First-principles data

Q: What does DFT-HSE06 give for HfCuSn (space group P6₃mc, #186) (+2% strain along the [11̄00] axis, no transverse cell relaxation)?
A: The density of states within about 0.2 eV of the Fermi level is 0.228 states/eV per atom, the energy relative to the unstrained cell is 4.591 meV/atom and the uniaxial stress, positive in tension is 3.905 GPa.

Task: estimate the HSEsol+SOC result for fluorite-type purple plague (-1.5% equibiaxial strain in (111), other strain components zero).
Answer: density of states within about 0.2 eV of the Fermi level 0.248 states/eV per atom, mean Fermi velocity 11.68 10⁵ m/s, energy relative to the unstrained cell 6.775 meV/atom and mean in-plane stress, positive in tension -4.362 GPa

Q: What does PBEsol+SOC give for La2AgCd3 (space group P-6m2) (on the lattice of La2AgIn3)?
A: The density of states within about 0.2 eV of the Fermi level is 1.058 states/eV per atom.

Task: estimate the SCAN+rVV10 result for Mg2NiAu (space group Fm-3m).
Answer: density of states within about 0.2 eV of the Fermi level 0.417 states/eV per atom and mean Fermi velocity 8.134 10⁵ m/s

Q: What does DFT-r2SCAN give for MgPtGa₃ (space group I4mm, #107)?
A: The density of states within about 0.2 eV of the Fermi level is 0.319 states/eV per atom, the Drude plasma energy (mean over directions) is 6.293 eV, the Drude plasma energy (in the basal plane) is 7.013 eV, the Drude plasma energy (along c) is 4.524 eV, the resistivity times mean free path, ρλ (mean over directions) is 12.09 10⁻¹⁶ Ω m² and the resistivity times mean free path, ρλ (in the basal plane) is 9.964 10⁻¹⁶ Ω m².

Task: estimate the PBEsol+SOC result for TiMo₂Cr (space group P4/mmm, #123).
Answer: density of states within about 0.2 eV of the Fermi level 0.787 states/eV per atom

Q: What does DFT-r2SCAN give for MgCdCu (space group P4/nmm)?
A: The density of states within about 0.2 eV of the Fermi level is 0.236 states/eV per atom, the Drude plasma energy (mean over directions) is 7.749 eV, the Drude plasma energy (in the basal plane) is 7.777 eV, the Drude plasma energy (along c) is 7.694 eV, the resistivity times mean free path, ρλ (mean over directions) is 10.58 10⁻¹⁶ Ω m² and the resistivity times mean free path, ρλ (in the basal plane) is 10.42 10⁻¹⁶ Ω m².

Q: What does PBEsol+SOC give for VFePtPd (space group I4̄m2, #119) (remark: doubtful)?
A: The density of states within about 0.2 eV of the Fermi level is 0.972 states/eV per atom, the largest spin moment on one atom is 2.589 μB and the largest orbital moment on one atom, in size is 0.073 μB.